PET-OMAD-S (machine-learned potential) predicts that Ti3Nb3Al2C4 (space group P3m1) (+0.5% biaxial strain in the (0001) plane) has a strain energy per atom of 0.650 meV/atom and a mean in-plane stress σ∥ (positive = tensile) of 1.630 GPa.
PET-OMat-S (machine-learned potential) predicts that GaAlAsSb (space group No. 160) (+1.6% equibiaxial strain in (0001)) has a strain energy per atom of 4.560 meV/atom and a mean in-plane stress σ∥ (positive = tensile) of 1.673 GPa.
bond-order (force field) gives Cd₂TeSe (space group No. 8) ([010] axis strained uniaxially by +3%) a strain energy per atom of 4.267 meV/atom and a uniaxial stress (tension positive) of 1.480 GPa.
PET-OMat-S (machine-learned potential) gives K₂Ag₂SeTe (space group No. 99) (+2% equibiaxial strain in (001)) a strain energy per atom of 2.783 meV/atom and a mean in-plane stress σ∥ (positive = tensile) of 0.724 GPa.
GFN1-xTB (tight binding) gives InGa₃N₄ (space group No. 8) (under biaxial strain of +3% in the (100) plane, other dimensions fixed) a strain energy per atom of 15.81 meV/atom and a mean in-plane stress σ∥ (positive = tensile) of 5.676 GPa.
r²SCAN gives zinc-blende AlP (space group F-43m) (-2% biaxial strain in the (001) plane) a strain energy per atom of 7.458 meV/atom and a mean in-plane stress σ∥ (positive = tensile) of -2.963 GPa.
GGA-PBEsol gives TiSiO4 (space group P2) (+1.6% uniaxial strain along [010]) a strain energy per atom of 0.192 meV/atom and a uniaxial stress (tension positive) of 0.574 GPa.
PET-OMat-S (machine-learned potential) predicts that CdHgSeTe (space group No. 25) (-1% equibiaxial strain in (001)) has a strain energy per atom of 0.792 meV/atom and a mean in-plane stress σ∥ (positive = tensile) of -0.386 GPa.
MACE-MPA-0 (machine-learned potential) gives CuFePt₂F₁₂ (space group No. 2) ([100] axis strained uniaxially by -0.75%) a strain energy per atom of 0.096 meV/atom and a uniaxial stress (tension positive) of -0.295 GPa.
GGA-PBE predicts that CdZnSn2Sb4 (space group I-4) (-1% uniaxial strain along [100]) has a strain energy per atom of 0.362 meV/atom and a uniaxial stress (tension positive) of -0.326 GPa.
GGA-PBEsol gives Sr4PtO6 (space group R-3c) (-1% uniaxial strain along [1-100]) a strain energy per atom of 0.628 meV/atom and a uniaxial stress (tension positive) of -1.218 GPa.
WC predicts that wurtzite AlN (space group P63mc) (+3.38% shear strain between [1-100] and [0001]) has a strain energy per atom of 4.169 meV/atom and a tangential stress of 3.753 GPa.